DFT results

At the r2SCAN+rVV10 on r2SCAN geometries level, an extra Al atom in amorphous GeSe (charge +1, Fermi level at mid-gap, mean over cells' lowest sites) (remark: not checked against measurements; a learned potential made the glass) shows an incorporation energy with respect to bulk Al of -1.14 eV and a dissolution energy with respect to a free Al atom of -4.88 eV.
According to PBEsol on rescaled r2SCAN geometries, N bound to the Ta vacancy in Ta2C (tantalum hemicarbide) (space group P-3m1) (N in V_Ta (5 Ta, 1 C nearby), displaced host C, solution energy with vacancy formation, N from NH3, H2 released, μ_Ta = elemental Ta) (remark: not checked against measurements) has a dissolution energy neglecting zero-point vibrations of 4.10 eV and a ΔE_sol (with r2SCAN ZPE correction) of 3.70 eV.
At the HSE06 on r2SCAN geometries level, an interstitial Ir atom in a-SiO2 with an OH:Si ratio of 1:6 (total cell charge 0, mean over cells of the lowest-energy site) (remark: not checked against measurements; the glass is a bond-switching model) shows a dissolution energy with respect to a free Ir atom of -2.38 eV.
At the PBEsol on r2SCAN geometries level, sp²-bonded a-BN with one extra Mo atom (total cell charge 0, mean over cells of the lowest-energy site) (remark: not checked against measurements; the glass is a bond-switching model; an electronic state is unsure; the glass settled further in some cells) shows an incorporation energy with respect to bulk Mo of 2.53 eV and a dissolution energy with respect to a free Mo atom of -4.59 eV.
According to RPBE on r2SCAN geometries, the Ir_N defect in TaN (tantalum nitride) (space group P-6m2) (remark: not checked against measurements) has a heat of solution of iridium (references: bulk Ir, N2) of 9.25 eV.
At the RPBE on r2SCAN geometries level, Cr on Si's site in NiSi2 (space group Fm-3m) (remark: not checked against measurements) shows a Cr impurity formation energy, referenced to bulk Cr and bulk Si of 0.36 eV.
At the PBEsol on rescaled r2SCAN geometries level, S bound to the Ta vacancy in Ta2N (ditantalum nitride) (space group P-31m) (S in V_Ta (5 Ta, 1 N nearby), displaced host N, solution energy with vacancy formation, S from H2S, H2 released, μ_Ta = elemental Ta) (remark: not checked against measurements) shows a dissolution energy neglecting zero-point vibrations of 2.54 eV and a ΔE_sol (with r2SCAN ZPE correction) of 2.47 eV.
At the r2SCAN level, Sc on Co's site in CoSi2 (space group Fm-3m) (rich limits set by the pure elements or spontaneous vacancies, ignoring other compounds) (remark: not checked against measurements) shows a solution energy of Sc under Co-rich conditions, relative to bulk Sc of 2.97 eV and a solution energy of Sc under Si-rich conditions, relative to bulk Sc of 1.74 eV.
At the PBEsol on r2SCAN geometries level, Ga on Mo's site in MoSi2 (space group I4/mmm) (remark: not checked against measurements; may not be converged with the cell's size) shows a Ga impurity formation energy, referenced to bulk Ga and bulk Mo of 4.42 eV.
At the PBEsol on rescaled r2SCAN geometries level, the B_i defect in Mo3Si (trimolybdenum silicide) (space group Pm-3n) (most stable configuration, B chemical potential from B2H6 (reactant) and H2 (product)) (remark: not checked against measurements) shows a dissolution energy neglecting zero-point vibrations of 3.45 eV and a ΔE_sol (with r2SCAN ZPE correction) of 3.13 eV.
At the optB86b-vdW on r2SCAN geometries level, the In_Al defect in PtAl2 (platinum dialuminide) (space group Fm-3m) (remark: not checked against measurements) shows an In impurity formation energy, referenced to bulk In and bulk Al of 0.99 eV.
According to PBEsol on r2SCAN geometries, the Si_B defect in TaB2 (tantalum diboride) (space group P6/mmm) (remark: not checked against measurements) has a Si impurity formation energy, referenced to bulk Si and bulk B of 3.59 eV.
At the DD-PBE0 on r2SCAN geometries level, interstitially incorporated Ni in amorphous Ga2O3 (q = +3 e, Fermi level in mid-gap, arithmetic mean over the global-minimum sites of the cells) (remark: not checked against measurements; a learned potential made the glass) shows a dissolution energy with respect to a free Ni atom of -4.25 eV.
At the RPBE on rescaled r2SCAN geometries level, the I_i defect in IrSi (iridium monosilicide) (space group Pnma) (energetically most favorable site, gaseous I2 as the I reservoir) (remark: not checked against measurements; the lowest interstitial has a host atom off its site, which may take a high barrier to reach; the small cell strains the interstitial, raising its energy) shows a dissolution energy neglecting zero-point vibrations of 5.90 eV and a ΔE_sol (with r2SCAN ZPE correction) of 5.92 eV.
At the r2SCAN level, interstitially incorporated Zr in amorphous Ta39Al14N47 (relaxed from the largest voids, site-averaged) (remark: not checked against measurements; a learned potential made the glass) shows an incorporation energy with respect to bulk Zr of -0.46 eV.
According to r2SCAN, an extra P atom in amorphous Ta4N (relaxed from the largest voids, mean over sites) (remark: not checked against measurements; a learned potential made the glass) has an incorporation energy with respect to bulk P of -2.50 eV.